First-principles data

With HISS, we obtain for the vacancy-Y pair (v_O–Y_Hf) in baddeleyite-type hafnium(IV) oxide (on the O site with 3 Hf neighbours at a mean 2.08 Å, net spin 1 μB at charge 0 and 0 μB at charge -1) (remark: the host also self-traps holes; such values missed their lab check) a vertical emission energy if radiative (hole capture at charge -1) of 4.17 eV and a vertical photoionization energy (hole release from charge 0) of 6.16 eV.